DFT results

1. As4 In2 Mg1 Sn1 (space group I-42m), indium vacancy (V_In): r2SCAN+rVV10 with HSE06 band edges (remark: further charges may be stable) ε(1+/0) − Ev 0.82 eV, Ec − ε(1+/0) 0.10 eV, ε(0/3−) − Ev 0.82 eV, Ec − ε(0/3−) 0.09 eV
2. ordered MgTe₀.₅Se₀.₅ (space group Cm), magnesium vacancy (V_Mg), Wyckoff site 2a, x = 0.23, y = 0, z = 0.74: HSE06 ε(1−/2−) − Ev 1.31 eV, Ec − ε(1−/2−) 1.70 eV
3. Si, arsenic–arsenic complex (As_Si–As_Si): r2SCAN ε(2+/1+) − Ev 0.25 eV, ε(1+/0) − Ev 0.62 eV
4. wurtzite BeO, carbon on the oxygen site (C_O): r2SCAN with HSE06 band edges ε(1+/0) − Ev 3.12 eV, Ec − ε(1+/0) 6.46 eV, ε(0/1−) − Ev 4.36 eV, Ec − ε(0/1−) 5.22 eV, ε(1−/2−) − Ev 5.15 eV, Ec − ε(1−/2−) 4.43 eV
5. tetragonal chalcocite (Cu₂S), oxygen on the sulfur site (O_S): r2SCAN with HSE06 band edges ε(0/2−) − Ev 1.61 eV, Ec − ε(0/2−) 0.13 eV
6. Ba1 F10 Zr2 (space group C2/c), tantalum on the zirconium site (Ta_Zr): r2SCAN with HSE06 band edges ε(1+/0) − Ev 6.39 eV, Ec − ε(1+/0) 1.90 eV
7. Ca3 Hf1 N6 Zr2 (space group C2/m), hydrogen in an interstitial position (Hᵢ): HSE06 ε(1+/0) − Ev 1.41 eV, Ec − ε(1+/0) 0.00 eV
8. Al5C3N (space group P63mc), Al vacancy, site 2b at 1/3 2/3 0.89: r2SCAN with HSE06 band edges (remark: further charges may be stable) ε(2−/3−) − Ev 1.29 eV, Ec − ε(2−/3−) 0.34 eV